compound, case, method, remark, result
a Ga dangling bond (backed by three N) with added SH near the interface of Si3N4 on the polar faces of GaN, "0.6 Å into the GaN from interface 1, the Ga face, (0001), of GaN against Si3N4", HSE, one site in one model; a lower structure may be missing; the passivant also bonds to other atoms; a nearby site is lower; a lower state of another sort isn't counted; its depth differs with its charge; this method missed its lab check, Fermi level position above the GaN VBM where the stable charge state changes between +2 and 0 1.02 eV
nitrogen-vacancy–hydrogen complex near the interface of Al2O3-capped GaN(0001), "1.5 Å into the GaN from interface 1, the Ga face, (0001), of GaN against Al2O3", HSE, one site in one model; a metastable level; includes a wider rearrangement of the stack; its depth differs with its charge; this method missed its lab check, Fermi level position above the GaN VBM where the stable charge state changes between +1 and 0 1.65 eV
vacant O site near the interface of SiO2 on both polar faces of GaN, "2.5 Å into the amorphous SiO2 from interface 1, the Ga face, (0001), of GaN against SiO2", TASK, one site in one model; the defect moves or rebonds away from this site; the same calculation in HSE06 missed its lab check, Fermi level position above the GaN VBM where the stable charge state changes between +2 and 0 1.27 eV
interstitial O near the interface of HfO2 on GaN(0001), "3.3 Å into the GaN from interface 1, the Ga face, (0001), of GaN against HfO2, bonded to 4 Ga at charge +2, bonded to 2 Ga + 1 N at charge 0", HISS, one site in one model; includes a wider rearrangement of the stack; the defect moves or rebonds away from this site; the same calculation in HSE06 missed its lab check, Fermi level position above the GaN VBM where the stable charge state changes between +2 and +1 1.77 eV; Fermi level position above the GaN VBM where the stable charge state changes between +1 and 0 1.91 eV